Computed values

bare a-Al$_2$O$_3$, surface Al atom (bonded to 5 O, and to O of the adsorbate; 0.9 Å below the adsorbate-free surface's top heavy atom) beside intact adsorbed acetylacetone (enol), areal coverage of 0.90 per square nanometer by HSE06 ΔSCF on r2SCAN+rVV10 geometries (remark: one small patch, and a learned potential made the glass; its calibration, in a metal, may not carry over; at best metastable, as a reacted form is lower) -> binding energy E$_b$ of the aluminum 2p3/2 level with respect to the vacuum level of the surface without adsorbates (calibrated to one measured line) 80.20 eV